Calculated properties

Compound & System & Method & Remark & Formation energy of substitutional Cu on the Si site (referenced to the elemental solids) [eV] & Solute segregation energy (zero at the corresponding site 4.9 Å deep, negative where this site is more stable) [eV] \\
\hline
Cu incorporated at one Si lattice site in the surface plane of NiSi(111) with mixed Ni–Si termination & axis convention b < a < c & rev-vdW-DF2 & this method missed its lab check on pure metals & 0.88 & -0.35 \\